DFT results

triclinic AgGaS5Zn3 in P1 / an optimally tuned hybrid (PBE-based, with a spin-orbit correction) / calculated lowest direct band gap minus fundamental band gap from the optimally tuned hybrid 0.00 eV
orthorhombic O7SbY3 in Cmcm, temperature: 300 / Boltzmann equation in the hybrid HSE06 / phonon ⟨Γ/ω⟩ at 300 K (HSE06, BTE) 11.16 %